First-principles data

Task: estimate the BLYP result for NaLiCdI₄ (P2/m) (remark: doubtful: it includes the strain energy of another functional's geometry).
Answer: formation energy -1.02 eV per atom

Q: What does optPBE-vdW give for V₄RhAu₃ (I4/mmm)?
A: The formation energy is -0.05 eV per atom.

Task: estimate the LAK result for ordered In₀.₂Ga₀.₈As₀.₆Sb₀.₄ (R3m) (remark: doubtful: it includes the strain energy of another functional's geometry).
Answer: formation energy -0.35 eV per atom

Q: What does DFT-HSE06 give for Au₂Si (Cmc2₁)?
A: The formation energy is 0.05 eV per atom.

Q: What does DFT-r2SCAN give for RbNaPdC₂ (P3m1)?
A: The formation energy is -0.02 eV per atom.

Q: What does PET-OMAD-S (machine-learned potential) give for MgHg₂Pb₂S₅ (Imm2)?
A: The formation energy is -0.47 eV per atom.

Task: estimate the HSE06+D3(BJ) result for MoReS₃Se (P3m1).
Answer: formation energy -0.68 eV per atom

Task: estimate the DFT-PBEsol result for RbScIn₂Cl₆ (R3).
Answer: formation energy -1.61 eV per atom

Q: What does MACE-MPA-0 (machine-learned potential) give for La₂Zn₂I (P6̄m2)?
A: The formation energy is -0.74 eV per atom.

Q: What does WC give for Lu2CN2O2 (P63/mmc) (remark: doubtful: it includes the strain energy of another functional's geometry)?
A: The formation energy is -2.18 eV per atom.

Q: What does DFT-r2SCAN give for FePtO₃ (R3̄) (remark: not the ground state)?
A: The formation energy is -0.88 eV per atom.

Q: What does TPSS give for YMg₃Pt₄Sb₄ (P4̄3m) (remark: doubtful: it includes the strain energy of another functional's geometry)?
A: The formation energy is -0.76 eV per atom.